Relaxed structures from a DFT study of a Si dangling bond (backed by three C) near the interface of Al2O3 on 4H-SiC(0001)

They can include metastable forms and reference structures, such as a clean host or a free molecule. Learned potentials proposed many of the starting structures, and made any amorphous part.

A reaction's end (Al50C75H6NO81Si75, net moment 1 μB), relaxed in r2SCAN:
288
Lattice="11.0974 0 0 -0.4268 11.0892 0 0.2194 0.2714 24.2736" pbc="T T T"
C 8.166 0.789 0.117
C 10.312 3.071 0.218
C 7.301 3.738 0.212
C 4.268 4.43 0.172
C 6.472 6.647 0.22
C 0.424 8.199 0.202
C 5.574 9.62 0.175
C 0.044 0.083 0.29
C 5.161 1.509 0.31
C 3.416 7.504 0.274
C 8.664 8.906 0.257
C 2.575 10.468 0.281
C 2.201 2.328 0.372
C 1.278 5.227 0.372
C 9.445 5.971 0.424
Si 6.472 0.258 0.798
Si 8.592 2.512 0.789
Si 5.594 3.262 0.839
Si 4.726 6.181 0.762
Si 6.878 8.392 0.788
Si 0.445 1.832 0.88
Si 7.716 5.441 0.901
Si 1.689 7.007 0.863
Si 3.91 9.198 0.896
Si 0.859 9.888 0.88
Si 8.986 10.675 0.853
Si 3.478 1.064 0.979
Si 2.624 4.047 0.998
Si 10.69 4.732 1.049
Si 9.9 7.691 0.984
C 6.454 0.29 2.721
C 8.584 2.515 2.724
C 5.587 3.262 2.747
C 4.72 6.217 2.704
C 6.891 8.431 2.711
C 3.458 1.051 2.823
C 0.476 1.797 2.776
C 2.602 4.018 2.844
C 7.716 5.464 2.788
C 1.734 6.96 2.772
C 9.866 7.698 2.839
C 3.875 9.196 2.772
C 0.899 9.917 2.772
C 9.007 10.66 2.752
C 10.702 4.734 2.88
Si 1.74 0.551 3.414
Si 9.852 1.296 3.392
Si 6.876 2.021 3.363
Si 3.897 2.782 3.433
Si 8.98 4.228 3.432
Si 6.002 4.989 3.387
Si 3.031 5.752 3.414
Si 8.144 7.196 3.406
Si 5.17 7.939 3.356
Si 2.171 8.684 3.408
Si 10.283 9.433 3.415
Si 7.3 10.154 3.375
Si 4.329 10.903 3.409
Si 0.895 3.505 3.459
Si 0.045 6.471 3.459
C 1.743 0.55 5.303
C 9.852 1.296 5.293
C 6.865 2.025 5.274
C 3.885 2.772 5.316
C 0.895 3.505 5.335
C 8.99 4.241 5.32
C 6.003 4.991 5.288
C 3.028 5.737 5.308
C 0.042 6.467 5.336
C 8.141 7.204 5.3
C 5.161 7.941 5.27
C 2.173 8.681 5.303
C 10.282 9.433 5.303
C 7.293 10.155 5.278
C 4.311 10.9 5.297
Si 6.444 0.299 5.913
Si 3.454 1.042 5.923
Si 0.463 1.778 5.935
Si 8.563 2.518 5.929
Si 5.596 3.265 5.922
Si 2.604 4.007 5.94
Si 10.704 4.738 5.948
Si 7.71 5.481 5.929
Si 4.734 6.224 5.927
Si 1.749 6.959 5.947
Si 9.849 7.705 5.929
Si 6.862 8.435 5.92
Si 3.884 9.172 5.921
Si 0.893 9.912 5.928
Si 8.996 10.658 5.918
C 6.433 0.297 7.8
C 3.451 1.041 7.806
C 0.464 1.775 7.816
C 8.556 2.52 7.819
C 5.596 3.269 7.811
C 2.601 4.002 7.826
C 10.703 4.737 7.831
C 7.716 5.487 7.815
C 4.731 6.222 7.82
C 1.746 6.95 7.833
C 9.848 7.707 7.806
C 6.855 8.434 7.813
C 3.877 9.173 7.817
C 0.894 9.903 7.811
C 8.992 10.658 7.803
Si 8.128 0.79 8.441
Si 5.163 1.54 8.427
Si 2.177 2.272 8.443
Si 10.27 3.003 8.439
Si 9.421 5.988 8.448
Si 8.561 8.933 8.442
Si 2.596 10.409 8.447
Si 10.708 11.131 8.434
Si 7.293 3.776 8.467
Si 4.311 4.492 8.45
Si 1.316 5.224 8.47
Si 6.437 6.709 8.467
Si 3.45 7.451 8.461
Si 0.457 8.178 8.451
Si 5.583 9.665 8.461
C 8.109 0.786 10.338
C 5.159 1.548 10.299
C 2.181 2.269 10.346
C 10.258 2.99 10.319
C 4.305 4.482 10.35
C 9.432 6.005 10.319
C 0.46 8.167 10.342
C 8.554 8.94 10.323
C 2.592 10.415 10.349
C 10.711 11.116 10.317
C 7.297 3.796 10.389
C 1.314 5.207 10.381
C 6.426 6.703 10.362
C 3.438 7.449 10.364
C 5.573 9.664 10.37
Si 3.469 1.052 10.945
Si 0.46 1.76 10.899
Si 8.543 2.508 10.903
Si 10.669 4.732 10.947
Si 4.714 6.208 10.948
Si 8.984 10.659 10.916
Si 6.397 0.305 10.982
Si 5.593 3.255 10.957
Si 2.601 3.982 10.965
Si 7.762 5.546 11.042
Si 1.727 6.933 10.978
Si 9.84 7.725 10.963
Si 6.854 8.428 11
Si 3.866 9.177 10.966
Si 0.89 9.883 10.951
H 0.496 1.713 12.372
O 10.533 4.684 12.526
O 6.198 0.386 12.619
O 3.601 1.109 12.615
O 8.435 2.445 12.566
O 5.561 3.17 12.628
O 2.732 3.942 12.636
O 1.803 6.928 12.636
O 9.738 7.907 12.619
O 6.898 8.3 12.605
O 3.777 9.277 12.621
O 0.875 9.693 12.598
O 9.076 10.744 12.552
O 7.954 5.732 12.673
N 4.546 6.122 12.733
H 5.257 5.486 13.1
H 4.784 7.033 13.136
Al 4.265 10.867 13.505
Al 3.835 2.778 13.646
Al 8.128 7.454 13.557
Al 6.878 2.334 13.725
Al 9.349 4.091 13.671
Al 1.978 8.507 13.694
Al 10.185 9.458 13.696
Al 9.582 1.063 13.753
Al 2.793 5.52 13.806
O 10.351 2.635 14.124
O 10.533 11.16 14.387
O 7.974 1.032 14.604
O 5.073 1.827 14.62
O 7.721 3.767 14.584
H 5.528 7.961 14.614
O 8.698 8.944 14.617
O 2.717 10.196 14.601
O 2.904 7.171 14.742
O 2.123 1.805 14.759
O 3.954 4.33 14.761
O 0.453 8.743 14.778
O 1.331 4.625 14.905
Al 1.145 11.16 14.853
Al 0.752 2.905 15
O 9.781 5.201 15.068
O 5.188 10.419 15.137
O 7.661 6.826 15.237
Al 7.957 5.133 15.73
Al 6.703 11.175 15.773
Al 0.198 5.523 15.924
Al 3.837 9.613 16.059
Al 8.162 8.404 16.225
Al 4.763 1.384 16.284
Al 4.446 4.401 16.436
Al 2.844 7.182 16.498
O 11.028 2.425 16.592
O 0.994 6.913 16.644
Al 0.388 8.636 16.598
O 0.635 10.758 16.588
O 6.242 4.395 16.76
O 2.313 8.914 16.84
O 6.427 1.397 16.884
O 4.523 8.011 16.873
O 7.384 10.027 16.909
O 3.504 11.12 17.032
O 9.719 8.491 17.143
O 4.073 2.782 17.158
O 8.874 5.065 17.326
O 3.265 5.55 17.27
Al 0.266 0.997 17.565
O 0.359 4.732 17.606
Al 6.88 2.963 17.685
Al 10.065 3.591 17.705
O 7.301 7.458 17.715
Al 1.939 10.471 17.848
O 8.565 2.624 18.052
Al 5.641 7.787 18.227
O 1.877 1.13 18.386
Al 1.877 5.197 18.402
Al 8.65 6.482 18.359
O 9.691 11.236 18.529
Al 3.301 2.147 18.607
O 0.59 9.098 18.603
Al 7.128 10.328 18.686
O 5.559 9.493 18.905
Al 9.908 9.1 18.964
O 10.668 2.615 19.187
O 2.391 3.59 19.21
Al 9.173 1.472 19.377
O 6.188 3.466 19.353
O 9.828 7.257 19.414
O 2.697 10.021 19.354
O 7.389 0.834 19.543
O 4.622 1.196 19.48
O 5.369 6.465 19.526
O 8.2 9.32 19.608
O 1.691 6.458 19.679
Al 4.313 10.476 19.676
O 8.142 5.521 19.77
Al 1.788 8.436 19.822
Al 6.484 5.122 19.946
Al 1.024 2.852 20.104
Al 5.942 2.054 20.449
O 3.394 8.146 20.592
Al 9.437 6.3 20.919
O 1.525 1.38 21.038
O 10.214 9.715 20.95
Al 4.426 6.901 21.065
O 9.63 1.185 21.186
O 0.669 4.191 21.177
Al 1.501 5.824 21.423
Al 8.523 9.197 21.403
O 4.517 10.341 21.441
Al 11.163 0.277 21.482
O 1.372 9.09 21.513
O 4.428 2.569 21.597
O 3.418 5.48 21.599
O 11.021 6.854 21.733
O 8.282 7.408 21.707
O 7.212 2.347 21.792
O 6.447 5.153 21.784
O 5.73 7.891 21.857
O 9.248 4.699 22.018
Al 3.029 9.338 22.036
O 7.276 10.374 21.959
Al 2.993 1.448 22.122
Al 8.273 0.955 22.373
Al 7.658 3.965 22.521
Al -0.005 8.534 22.523
Al 5.761 9.611 22.484
Al 3.937 4.072 22.612
Al 6.886 6.794 22.567
Al 10.841 4.203 22.73
O 2.748 10.965 23.029
O 0.376 0.361 23.139
O 3.51 8.037 23.117
O 9.364 9.154 23.116
O 2.603 2.823 23.171
O 1.223 5.257 23.215
H 5.356 1.773 23.49
H 9.716 6.289 23.61

A reaction's end (Al50C75H6NO81Si75, net moment 1 μB), relaxed in HSE06:
288
Lattice="11.0974 0 0 -0.4268 11.0892 0 0.2194 0.2714 24.2736" pbc="T T T"
C 8.169 0.804 0.123
C 10.318 3.09 0.229
C 7.306 3.754 0.212
C 4.275 4.445 0.177
C 6.475 6.664 0.226
C 0.429 8.216 0.203
C 5.574 9.634 0.183
C 0.049 0.1 0.284
C 5.167 1.529 0.315
C 3.423 7.525 0.283
C 8.67 8.921 0.255
C 2.58 10.488 0.272
C 2.206 2.345 0.367
C 1.283 5.244 0.364
C 9.454 5.989 0.424
Si 6.476 0.275 0.803
Si 8.599 2.53 0.792
Si 5.601 3.282 0.846
Si 4.731 6.2 0.771
Si 6.886 8.412 0.791
Si 0.453 1.85 0.884
Si 7.725 5.46 0.9
Si 1.696 7.025 0.865
Si 3.912 9.222 0.907
Si 0.867 9.91 0.881
Si 8.995 10.692 0.854
Si 3.483 1.084 0.982
Si 2.628 4.066 0.998
Si 9.908 7.711 0.988
Si 10.7 4.752 1.055
C 6.468 0.32 2.717
C 8.6 2.544 2.719
C 5.601 3.293 2.747
C 4.734 6.246 2.703
C 6.906 8.46 2.706
C 9.025 10.69 2.748
C 3.471 1.082 2.823
C 0.492 1.826 2.774
C 2.615 4.048 2.842
C 7.732 5.492 2.783
C 1.749 6.989 2.768
C 9.883 7.728 2.838
C 3.888 9.228 2.775
C 0.914 9.947 2.77
C 10.718 4.764 2.882
Si 5.185 7.972 3.349
Si 1.756 0.581 3.413
Si 9.87 1.328 3.386
Si 6.893 2.054 3.356
Si 3.912 2.815 3.429
Si 8.997 4.259 3.426
Si 6.019 5.022 3.382
Si 3.046 5.784 3.409
Si 8.162 7.227 3.398
Si 2.185 8.714 3.406
Si 10.301 9.464 3.411
Si 7.318 10.188 3.365
Si 4.344 10.936 3.405
Si 0.91 3.535 3.458
Si 0.063 6.502 3.456
C 1.766 0.59 5.298
C 9.878 1.34 5.282
C 6.891 2.072 5.258
C 3.908 2.815 5.31
C 0.917 3.544 5.332
C 9.015 4.282 5.309
C 6.027 5.035 5.277
C 3.049 5.778 5.299
C 0.067 6.505 5.328
C 8.167 7.245 5.285
C 5.184 7.984 5.253
C 2.194 8.72 5.296
C 10.307 9.472 5.294
C 7.32 10.201 5.259
C 4.334 10.944 5.286
Si 6.471 0.348 5.888
Si 3.478 1.085 5.914
Si 0.487 1.818 5.931
Si 8.589 2.563 5.915
Si 5.622 3.311 5.906
Si 2.626 4.051 5.931
Si 10.727 4.78 5.942
Si 7.738 5.524 5.912
Si 4.756 6.27 5.908
Si 1.772 7 5.941
Si 9.878 7.743 5.916
Si 6.888 8.482 5.892
Si 3.907 9.216 5.904
Si 0.917 9.954 5.923
Si 9.024 10.704 5.901
C 6.468 0.362 7.764
C 3.482 1.095 7.793
C 0.497 1.823 7.813
C 8.59 2.575 7.801
C 5.629 3.325 7.791
C 2.627 4.056 7.816
C 10.729 4.788 7.825
C 7.751 5.54 7.792
C 4.758 6.278 7.795
C 1.775 6.998 7.826
C 9.887 7.751 7.788
C 6.891 8.495 7.768
C 3.908 9.229 7.792
C 0.927 9.954 7.803
C 9.031 10.715 7.78
Si 8.165 0.845 8.41
Si 5.196 1.597 8.399
Si 2.21 2.327 8.432
Si 10.302 3.054 8.428
Si 7.33 3.834 8.446
Si 4.342 4.55 8.42
Si 9.451 6.041 8.449
Si 6.473 6.772 8.413
Si 3.481 7.511 8.44
Si 0.492 8.233 8.448
Si 8.606 8.985 8.397
Si 5.619 9.733 8.408
Si 2.629 10.462 8.438
Si -0.351 11.178 8.433
Si 1.339 5.275 8.463
C 8.156 0.848 10.299
C 5.199 1.618 10.27
C 2.221 2.336 10.336
C 10.295 3.042 10.306
C 4.342 4.545 10.321
C 9.46 6.065 10.329
C 6.478 6.792 10.284
C 3.47 7.529 10.346
C 0.504 8.226 10.334
C 8.613 9 10.251
C 5.624 9.755 10.287
C 2.636 10.481 10.336
C 10.759 11.164 10.325
C 7.34 3.865 10.366
C 1.332 5.26 10.379
Si 6.45 0.381 10.93
Si 3.51 1.116 10.921
Si 0.5 1.814 10.89
Si 8.582 2.563 10.877
Si 5.642 3.328 10.905
Si 2.639 4.057 10.931
Si 4.78 6.293 10.878
Si 6.913 8.526 10.888
Si 3.943 9.264 10.931
Si 9.02 10.7 10.877
Si 10.674 4.779 10.957
Si 7.767 5.637 11.026
Si 1.764 6.989 10.954
Si 9.874 7.796 10.969
Si 0.949 9.928 10.981
H 0.55 1.774 12.361
O 8.465 2.46 12.543
O 10.482 4.664 12.537
O 6.967 8.533 12.467
O 9.033 10.738 12.512
O 6.278 0.534 12.584
O 3.662 1.202 12.598
O 5.627 3.231 12.583
O 2.8 4.034 12.621
O 7.8 5.852 12.644
O 1.819 6.917 12.614
O 9.81 7.981 12.582
O 3.998 9.414 12.558
O 1.007 9.739 12.622
Al 4.349 10.944 13.442
Al 4.061 2.901 13.505
H 5.048 7.687 13.514
Al 6.914 2.264 13.661
Al 9.394 3.924 13.69
Al 7.583 7.395 13.667
Al 1.821 8.409 13.728
Al 9.907 9.336 13.743
Al 9.537 0.951 13.764
H 5.409 6.132 13.876
Al 2.53 5.327 13.967
O 10.368 2.477 14.114
N 5.629 7.096 14.101
O 10.343 10.967 14.473
O 7.944 0.983 14.609
O 5.083 1.84 14.583
O 7.736 3.702 14.558
O 8.402 8.888 14.627
O 2.649 9.949 14.598
O 3.961 4.345 14.732
O 2.77 6.974 14.753
O 0.33 8.695 14.786
Al 1 10.865 14.802
O 1.948 1.483 14.878
O 1.292 4.419 14.984
Al 0.706 2.669 15.086
O 9.824 4.957 15.136
H 5.355 7.244 15.066
O 5.125 10.432 15.115
O 7.809 6.695 15.395
Al 8.056 5.002 15.753
Al 6.673 11.124 15.785
Al 0.173 5.362 16.018
Al 3.763 9.554 16.015
Al 4.704 1.302 16.22
Al 8.125 8.322 16.285
Al 4.424 4.309 16.44
Al 2.781 7.087 16.509
O 0.918 6.818 16.637
Al 0.329 8.557 16.632
O 0.553 10.561 16.613
O 10.935 2.311 16.656
O 6.199 4.282 16.774
O 4.516 7.934 16.788
O 6.357 1.325 16.88
O 2.283 8.791 16.874
O 7.328 9.976 16.937
O 3.442 11.041 16.997
O 3.991 2.691 17.11
O 9.674 8.447 17.171
O 3.232 5.467 17.277
O 8.889 4.986 17.389
Al 0.217 0.84 17.533
Al 6.827 2.868 17.709
O 0.368 4.609 17.666
Al 10.029 3.499 17.777
O 7.252 7.418 17.762
Al 1.903 10.374 17.838
O 8.513 2.541 18.073
Al 5.585 7.742 18.219
O 1.817 1.022 18.352
Al 1.879 5.101 18.45
Al 8.6 6.421 18.383
Al 3.237 2.043 18.573
O 0.553 9.007 18.641
O 9.651 11.175 18.558
Al 7.081 10.269 18.707
O 5.503 9.434 18.898
Al 9.87 9.045 18.996
O 2.365 3.488 19.224
O 10.587 2.596 19.282
O 2.678 9.947 19.338
Al 9.134 1.407 19.406
O 6.145 3.418 19.369
O 9.783 7.204 19.421
O 4.571 1.15 19.479
O 5.315 6.42 19.521
O 7.334 0.776 19.56
O 8.164 9.283 19.638
O 1.691 6.39 19.685
Al 4.277 10.435 19.676
O 8.087 5.492 19.8
Al 1.757 8.394 19.852
Al 6.435 5.079 19.957
Al 0.978 2.813 20.137
Al 5.896 2.014 20.465
O 3.342 8.095 20.639
Al 9.411 6.277 20.935
O 1.507 1.344 21.043
O 10.192 9.667 20.966
Al 4.41 6.871 21.073
O 9.596 1.107 21.205
O 0.673 4.165 21.208
Al 1.501 5.795 21.434
Al 8.498 9.176 21.43
O 4.491 10.301 21.435
O 1.352 9.104 21.529
Al 10.717 11.321 21.499
O 4.414 2.532 21.612
O 3.413 5.451 21.614
O 11.019 6.841 21.724
O 8.276 7.388 21.737
O 7.196 2.325 21.793
O 6.416 5.125 21.796
O 5.718 7.858 21.847
O 9.239 4.69 22.021
O 7.244 10.343 21.983
Al 2.966 1.439 22.135
Al 3.009 9.326 22.053
Al 8.243 0.927 22.389
Al 7.649 3.946 22.521
Al -0.021 8.52 22.527
Al 5.727 9.575 22.497
Al 3.949 4.054 22.625
Al 6.871 6.77 22.575
Al 10.832 4.222 22.748
O 2.757 10.966 23.046
O 0.388 0.373 23.146
O 3.544 8.07 23.146
O 9.353 9.157 23.132
O 2.605 2.822 23.184
O 1.218 5.276 23.228
H 5.361 1.797 23.496
H 9.727 6.307 23.61

A reaction's end (Al50C75H6NO81Si75, net moment 1 μB), relaxed in HSE06:
288
Lattice="11.0974 0 0 -0.4268 11.0892 0 0.2194 0.2714 24.2736" pbc="T T T"
C 8.162 0.791 0.125
C 10.309 3.076 0.226
C 7.298 3.74 0.22
C 4.266 4.432 0.184
C 6.47 6.649 0.23
C 0.42 8.202 0.209
C 5.571 9.621 0.186
C 0.041 0.084 0.29
C 5.158 1.512 0.322
C 3.414 7.509 0.279
C 8.662 8.906 0.256
C 2.572 10.473 0.274
C 2.2 2.331 0.373
C 1.274 5.229 0.368
C 9.443 5.972 0.432
Si 6.469 0.259 0.808
Si 8.59 2.514 0.797
Si 4.723 6.185 0.772
Si 6.878 8.394 0.798
Si 0.444 1.834 0.884
Si 5.591 3.264 0.851
Si 7.715 5.442 0.91
Si 1.686 7.009 0.869
Si 3.905 9.204 0.906
Si 0.858 9.893 0.886
Si 8.984 10.675 0.859
Si 3.474 1.066 0.988
Si 2.619 4.049 1.004
Si 9.898 7.694 0.991
Si 10.69 4.734 1.057
C 6.453 0.292 2.727
C 8.583 2.517 2.728
C 4.719 6.22 2.71
C 6.889 8.433 2.717
C 3.456 1.053 2.831
C 0.474 1.798 2.779
C 5.586 3.264 2.755
C 7.715 5.466 2.794
C 1.733 6.962 2.776
C 9.864 7.701 2.846
C 3.873 9.2 2.779
C 0.898 9.92 2.777
C 9.005 10.662 2.757
C 2.6 4.02 2.85
C 10.701 4.736 2.888
Si 1.739 0.553 3.418
Si 9.852 1.298 3.394
Si 6.875 2.023 3.367
Si 3.895 2.785 3.437
Si 8.979 4.23 3.436
Si 6 4.992 3.391
Si 3.029 5.755 3.417
Si 8.143 7.199 3.409
Si 5.168 7.943 3.36
Si 2.17 8.686 3.411
Si 10.282 9.436 3.418
Si 7.299 10.156 3.378
Si 4.328 10.905 3.414
Si 0.893 3.506 3.462
Si 0.044 6.474 3.463
C 1.742 0.552 5.305
C 9.852 1.298 5.294
C 6.865 2.027 5.275
C 3.885 2.775 5.319
C 0.894 3.506 5.337
C 8.989 4.243 5.322
C 6.002 4.994 5.289
C 3.027 5.739 5.309
C 0.041 6.469 5.338
C 8.14 7.206 5.301
C 5.16 7.944 5.27
C 2.172 8.683 5.304
C 10.281 9.436 5.304
C 7.293 10.158 5.278
C 4.311 10.903 5.299
Si 6.444 0.302 5.912
Si 3.453 1.044 5.923
Si 0.462 1.779 5.935
Si 8.562 2.52 5.928
Si 5.596 3.268 5.92
Si 2.603 4.01 5.94
Si 10.703 4.74 5.947
Si 7.71 5.484 5.927
Si 4.733 6.227 5.925
Si 1.748 6.961 5.947
Si 9.849 7.708 5.926
Si 6.861 8.438 5.918
Si 3.883 9.175 5.92
Si 0.893 9.914 5.928
Si 8.995 10.661 5.917
C 6.434 0.3 7.796
C 3.451 1.044 7.804
C 0.465 1.777 7.815
C 8.556 2.522 7.816
C 5.597 3.271 7.808
C 2.601 4.005 7.825
C 10.703 4.739 7.829
C 7.716 5.49 7.811
C 4.73 6.225 7.815
C 1.744 6.952 7.831
C 9.848 7.71 7.802
C 6.855 8.438 7.807
C 3.876 9.177 7.815
C 0.894 9.906 7.81
C 8.991 10.661 7.801
Si 8.128 0.793 8.438
Si 5.163 1.542 8.421
Si 2.178 2.275 8.44
Si 10.269 3.004 8.433
Si 4.312 4.495 8.441
Si 9.421 5.991 8.443
Si 0.457 8.181 8.447
Si 8.561 8.935 8.435
Si 2.595 10.413 8.445
Si 10.708 11.133 8.429
Si 7.296 3.78 8.461
Si 1.315 5.226 8.469
Si 6.437 6.713 8.458
Si 3.449 7.455 8.454
Si 5.583 9.668 8.455
C 8.108 0.788 10.333
C 5.162 1.552 10.291
C 2.183 2.272 10.342
C 10.258 2.99 10.31
C 4.309 4.485 10.338
C 9.433 6.009 10.312
C 6.424 6.708 10.348
C 0.46 8.169 10.336
C 8.553 8.942 10.313
C 2.592 10.422 10.347
C 10.712 11.116 10.31
C 7.304 3.801 10.38
C 1.313 5.208 10.38
C 3.436 7.452 10.354
C 5.573 9.667 10.358
Si 3.473 1.059 10.943
Si 0.46 1.761 10.889
Si 8.546 2.509 10.898
Si 5.603 3.26 10.933
Si 10.663 4.73 10.939
Si 4.714 6.213 10.932
Si 0.89 9.882 10.947
Si 8.986 10.66 10.905
Si 6.396 0.305 10.973
Si 2.607 3.985 10.954
Si 7.76 5.556 11.031
Si 1.727 6.936 10.97
Si 9.838 7.728 10.953
Si 6.854 8.431 10.988
Si 3.866 9.181 10.953
H 0.491 1.715 12.361
O 10.509 4.669 12.515
O 9.078 10.738 12.538
O 6.191 0.38 12.608
O 3.62 1.131 12.615
O 8.443 2.438 12.562
O 5.585 3.179 12.606
O 2.764 3.946 12.623
O 1.808 6.929 12.627
O 9.734 7.908 12.606
O 6.895 8.311 12.591
O 3.783 9.28 12.604
O 0.874 9.685 12.591
O 7.926 5.761 12.653
N 4.545 6.138 12.715
H 5.276 5.535 13.09
H 4.753 7.061 13.101
Al 8.118 7.449 13.541
Al 4.257 10.858 13.485
Al 3.94 2.828 13.589
Al 6.897 2.33 13.727
Al 9.378 4.043 13.684
Al 1.972 8.499 13.69
Al 10.175 9.442 13.686
Al 9.582 1.036 13.751
Al 2.807 5.514 13.797
O 10.368 2.595 14.126
O 10.508 11.122 14.396
O 7.971 1.023 14.6
O 5.112 1.871 14.617
O 7.742 3.762 14.573
H 5.518 8 14.598
O 8.692 8.927 14.608
O 2.711 10.162 14.59
O 3.976 4.339 14.745
O 2.899 7.156 14.734
O 2.085 1.723 14.822
O 0.455 8.75 14.774
O 1.343 4.579 14.91
Al 1.117 11.101 14.869
Al 0.761 2.856 15.024
O 9.803 5.158 15.076
O 5.16 10.452 15.14
O 7.682 6.811 15.232
Al 7.993 5.125 15.719
Al 6.692 11.179 15.776
Al 0.218 5.483 15.926
Al 3.818 9.61 16.055
Al 8.165 8.392 16.218
Al 4.752 1.368 16.258
Al 4.446 4.378 16.43
Al 2.838 7.168 16.49
O 11.008 2.406 16.611
O 0.988 6.897 16.624
Al 0.383 8.621 16.596
O 0.608 10.713 16.607
O 6.234 4.368 16.761
O 2.302 8.896 16.839
O 6.414 1.386 16.886
O 4.514 8.011 16.869
O 7.375 10.02 16.9
O 3.483 11.114 17.026
O 4.06 2.762 17.148
O 9.717 8.478 17.146
O 8.878 5.062 17.328
O 3.262 5.535 17.264
Al 0.254 0.971 17.567
O 0.366 4.713 17.61
Al 6.87 2.95 17.692
Al 10.062 3.579 17.718
O 7.296 7.455 17.709
Al 1.928 10.447 17.853
O 8.556 2.623 18.063
Al 5.637 7.788 18.221
O 1.862 1.101 18.392
Al 1.884 5.174 18.407
Al 8.64 6.476 18.359
O 9.677 11.233 18.536
Al 3.288 2.116 18.593
O 0.586 9.076 18.62
Al 7.133 10.323 18.682
O 5.561 9.488 18.905
Al 9.903 9.079 18.966
O 10.654 2.618 19.21
O 2.384 3.561 19.209
O 2.705 9.991 19.346
Al 9.166 1.466 19.384
O 6.18 3.462 19.362
O 9.816 7.248 19.416
O 7.386 0.825 19.542
O 4.611 1.186 19.49
O 5.367 6.463 19.526
O 8.203 9.319 19.613
O 1.696 6.435 19.682
Al 4.312 10.464 19.681
O 8.134 5.521 19.772
Al 1.784 8.424 19.837
Al 6.48 5.119 19.951
Al 1.016 2.843 20.116
Al 5.928 2.055 20.456
O 3.379 8.126 20.616
Al 9.427 6.3 20.923
O 10.211 9.703 20.975
O 1.517 1.375 21.056
Al 4.426 6.89 21.067
O 9.62 1.169 21.195
O 0.673 4.181 21.196
Al 1.501 5.814 21.426
Al 8.517 9.195 21.412
O 4.506 10.324 21.446
Al 11.152 0.271 21.498
O 1.37 9.088 21.523
O 4.419 2.56 21.611
O 3.419 5.472 21.611
O 11.018 6.848 21.733
O 8.276 7.407 21.711
O 7.205 2.343 21.795
O 6.446 5.15 21.787
O 5.724 7.878 21.864
O 9.242 4.702 22.021
Al 3.025 9.327 22.048
O 7.263 10.365 21.968
Al 2.987 1.445 22.136
Al 8.261 0.947 22.379
Al 7.655 3.962 22.527
Al -0.015 8.535 22.526
Al 5.749 9.597 22.495
Al 3.937 4.067 22.625
Al 6.885 6.789 22.575
Al 10.834 4.22 22.741
O 2.751 10.963 23.048
O 3.523 8.053 23.142
O 9.347 9.143 23.133
O 0.368 0.343 23.152
O 2.607 2.815 23.193
O 1.219 5.265 23.228
H 5.353 1.78 23.502
H 9.713 6.29 23.617
